Calculated properties

compound & system & method & remark & result \\
\hline
amorphous In-Ga-Zn oxide (In:Ga:Zn = 3:2:1) & In atom (neighbours O at 2.07, 2.17, 2.18 and 2.28 Å; H at 1.75 Å; nearest metal Ga at 3.22 Å; 1.75 Å from the defect) at interstitial H (charge -1; as H on metal; nearest metals In at 1.8 Å, Ga at 2.5 Å, Zn at 2.7 Å, In at 3.0 Å and Ga at 3.1 Å) & LAK on r2SCAN geometries & such values missed their lab check, which had only other elements; a learned potential made the glass; usually not the lowest form at this charge & quadrupole coupling constant C_Q of ¹¹⁵In -431 MHz; EFG tensor asymmetry 0.37 \\
amorphous oxide with a metal composition of In:Ga:Zn = 3:1:1 & In atom (bonded to 6 O; 3.65 Å from the defect) at an O vacancy holding one H (charge -1; as H on metal; the missing O was bonded to 2 In and 2 Zn; nearest metals Zn at 1.7 Å, Zn at 1.9 Å, In at 2.4 Å, Zn at 2.5 Å and Ga at 3.2 Å) & HSE06 on r2SCAN geometries & such values missed their lab check, which had only other elements; a learned potential made the glass; it may ionize in a larger cell; metals trap two of the electrons, and in HSE06 such forms are almost never as stable as charge +1; includes a lasting rearrangement of the glass & quadrupole coupling constant C_Q of ¹¹⁵In -177 MHz \\
amorphous oxide with a metal composition of In:Ga:Zn = 2:1:3 & In atom (bonded to 5 O; to 6 O without the defect; 2.41 Å from the defect) at an O vacancy holding two H (charge +2; as one H on metal and a hydroxyl; the missing O was bonded to 3 In and 1 Zn; nearest metals In at 2.0 Å, Zn at 2.3 Å, In at 2.4 Å, In at 2.8 Å and Zn at 2.8 Å) & LAK on r2SCAN geometries & such values missed their lab check, which had only other elements; a learned potential made the glass & quadrupole coupling constant C_Q of ¹¹⁵In -239 MHz \\
amorphous In-Zn oxide (In:Zn = 2:1) & In atom (bonded to 5 O; to 6 O without the defect; 3.03 Å from the defect) at an O vacancy holding two H (charge 0; as two H on metals; the missing O was bonded to 4 In; nearest metals In at 1.7 Å, In at 2.4 Å, In at 2.4 Å, In at 2.8 Å and Zn at 3.7 Å) & LAK on r2SCAN geometries & such values missed their lab check, which had only other elements; a learned potential made the glass; includes a lasting rearrangement of the glass; the sign means little, as η is near 1 & quadrupole coupling constant C_Q of ¹¹⁵In -180 MHz \\
amorphous In-Zn mixed oxide with a molar In-to-Zn ratio of 5:1 & In atom (neighbours O at 2.07, 2.09, 2.09 and 2.12 Å; nearest metal In at 3.21 Å; 2.21 Å from the defect) at an O vacancy (charge +2; the missing O was bonded to 3 In; nearest metals In at 2.2 Å, In at 2.4 Å, In at 2.7 Å, Zn at 2.9 Å and In at 3.4 Å) & LAK on r2SCAN geometries & such values missed their lab check, which had only other elements; a learned potential made the glass & quadrupole coupling constant C_Q of ¹¹⁵In 360 MHz; EFG tensor asymmetry 0.41 \\
amorphous In-Zn mixed oxide with a molar In-to-Zn ratio of 1:1 & In atom (bonded to 6 O; 3.25 Å from the defect) at an O vacancy holding two H (charge 0; as two H on metals; the missing O was bonded to 3 In; nearest metals In at 1.9 Å, In at 2.3 Å, In at 2.4 Å, Zn at 3.2 Å and Zn at 3.3 Å) & LAK on r2SCAN geometries & such values missed their lab check, which had only other elements; a learned potential made the glass; includes a lasting rearrangement of the glass & quadrupole coupling constant C_Q of ¹¹⁵In 169 MHz \\
amorphous oxide with a metal composition of In:Ga:Zn = 1:3:6 & In atom (bonded to 5 O; 3.08 Å from the defect) at interstitial H (charge -1; as H on metal; nearest metals Zn at 1.7 Å, Ga at 1.9 Å, Ga at 2.8 Å, In at 2.8 Å and Zn at 2.9 Å) & LAK on r2SCAN geometries & such values missed their lab check, which had only other elements; a learned potential made the glass; usually not the lowest form at this charge & quadrupole coupling constant C_Q of ¹¹⁵In 108 MHz \\
amorphous oxide with a metal composition of In:Ga:Zn = 5:1:3 & In atom (bonded to 6 O at 2.11 to 2.27 Å), sample 6, generated by quenching, no defect introduced & r²SCAN & such values missed their lab check, which had only other elements; a learned potential made the glass & quadrupole coupling constant C_Q of ¹¹⁵In -170 MHz; EFG tensor asymmetry 0.72 \\